{"formula": "monoclinic Ga₈PAs₄Sb₃", "sg": "Cm", "case": "neutral gallium monovacancy (VGa) (site 5 of 8), relative to the pure elements, supercell of 32 atoms", "xc": "r²SCAN+D3(BJ)", "remark": "doubtful", "energy of formation [eV]": 2.6}
{"formula": "triclinic Mg₁₀LaPd₂", "sg": "P1̄", "case": "neutral hydrogen at an interstitial site (Hᵢ), relative to the pure elements, supercell of 26 atoms", "xc": "PET-OMAD-S (machine-learned potential)", "energy of formation [eV]": -0.4}